Ti6CSb2 [P-62m, hexagonal] | DFT (r2SCAN) | ΔEf: -0.5 eV per atom
Na2CaCl4 [C2/m, monoclinic] | GW (G₀W₀@r2SCAN) | calculated lowest direct bandgap: 8.319 eV
Sr2PtH4 [I4/mmm, tetragonal], (001) biaxial strain, ε = +1% | DFT (r2SCAN) | calculated bandgap energy: 1.3 eV
CaAu2Si2 [I4/mmm, tetragonal] | DFT-PBEsol | basal-plane resistivity due to electron-phonon scattering at 300 K: 15.14 uOhm cm | phonon contribution to the c-axis resistivity at 300 K: 9.627 uOhm cm | total EPC strength λ: 0.349 | electron MFP at 300 K: 11.96 nm
Ga7AlN5As3 [P3m1, trigonal], biaxially strained by -4.5% in the (0001) plane, cell otherwise fixed | hybrid DFT (HSE06) | average DOS within approximately ±0.4 eV of the Fermi level: 0.054 states/eV per atom | energy difference ΔE with respect to the unstrained lattice: 62.00 meV atom⁻¹ | average in-plane normal stress (+ tensile, − compressive): -16.27 GPa
SrMoF6 [P312] | hybrid DFT (HSE06) | maximum site-projected spin moment: 1.289 μ_B
CoGe2I6 [C2/m] | DFT-PBEsol | magnetization M: 0.3 μB/atom
Cs2NaWF6 [Fm-3m, cubic] | DFT-PBEsol (remark: without LO-TO splitting) | highest Γ-point phonon frequency: 519 cm-1
Pb2CdS2Se [P-3m1, trigonal], pressurized to 1 GPa | hybrid DFT (HSE06) | calculated lowest direct bandgap: 1.275 eV
LiFeF6 [R-3] | DFT (r2SCAN) | atomic volume: 11 Å3/atom
CaMn2Sn2 [I4/mmm, tetragonal], lattice fixed to that of BaMn2Sn2 | DFT-PBEsol | ⟨dNN⟩: 2.877 Å | average Ca-site bond length (16 nearest neighbors): 3.625 Å
Ti3Ta3C4Si2 [P3m1, trigonal] | DFT (r2SCAN) | basal-plane resistivity due to electron-phonon scattering at 300 K: 22.53 uOhm cm | phonon contribution to the c-axis resistivity at 300 K: 54.98 uOhm cm | total EPC strength λ: 0.453 | electron MFP at 300 K: 6.421 nm
RbYLuF7 [Amm2, orthorhombic], lattice fixed to that of CsYLuF7 | hybrid DFT (HSE06) | calculated lowest direct bandgap: 8.657 eV
Be2Zn3Se4Te [R3m, rhombohedral] | r2SCAN+rVV10 | calculated lowest direct bandgap: 2.034 eV
antiperovskite Ca3SnO [Pm-3m, cubic], under uniaxial strain of -4.5% in the [111] direction | r2SCAN0 | calculated bandgap energy: 1.2 eV
ordered Al0.25In0.75P0.75Sb0.25 [Pm, monoclinic] | PET-OMat-S (machine-learned potential) | bulk elastic modulus: 55 GPa